AgSn [P4/mmm] by PBE+D3(BJ) → theoretical band gap 0.00 eV
ordered InP$_{0.5}$As$_{0.5}$ [Pmn2$_1$], +0.75% shear strain between [010] and [001] by r2SCAN → energy relative to the unstrained cell 0.123 meV/atom, shear stress 0.194 GPa